MACE-MPA-0 (machine-learned potential) gives BaPdZn3 (#221) an E_form of -0.33 eV per atom.
rev-vdW-DF2 gives CrRuBr6 (#12) a cell volume per atom of 25.7 Å^3/atom.
GGA-PBEsol predicts that Sc2In2Se3Te3 (Pm) (at 4 GPa) has a cell volume per atom of 23.3 Å^3/atom.
MACE-MPA-0 (machine-learned potential) gives GaAlBi2 (Aem2) a cell volume per atom of 32.8 Å^3/atom.
HSE06 gives In5P2Bi2Sb (C2) (+0.75% biaxial strain in the (001) plane) a calculated VBM–CBM gap of 0.00 eV.
WC gives Ba2SbVN4 (P4mm) (remark: doubtful: it includes the strain energy of another functional's geometry) an E_form of -0.52 eV per atom.
PET-OMAD-S (machine-learned potential) predicts that HfTi2SiC4 (#156) has a lowest optical-branch frequency at the BZ center (negative for an imaginary mode) of 62.59 cm⁻¹.
r²SCAN+rVV10 gives TiMoSeTe3 (#187) a density of electronic states g(E) within roughly 0.4 eV on either side of the Fermi level of 0.417 states/eV per atom.
LDA predicts that Cd2GeO4 (I4/mmm) has a median of the optical transition energies of 7.112 eV.
HSE06+D3 gives C2H9N4O4P (#9) (under 3 GPa pressure) a longest N bond length in the first coordination shell of 1.033 Å and a ΔV/V0 of -10.96 %.
In the lab, unstrained ZnO (hexagonal) shows a refractive index of 2.01 (powder, pigment). r²SCAN predicts that zinc oxide (ZnO) (#156) (+2.4% [11-20] uniaxial strain, lateral dimensions fixed) has an onset of the high-absorption region (α ≥ 10/μm) of 2.983 eV, a power reflection coefficient at 589 nm of 12.71 %, a refractive index at 589 nm of 2.049, an absorption index k at 589 nm of 0.305, a refractive index at 193 nm of 2.018 and an absorption index k at 193 nm of 0.433.
r²SCAN gives Ta2Mo4C3 (C2/m) (C2/m order with 44% unlike pairs) a density of electronic states g(E) within roughly 0.2 eV on either side of the Fermi level of 0.430 states/eV per atom and an energy per atom referenced to the C2/m-ordered phase with 50% unlike pairs of 17.09 meV per atom.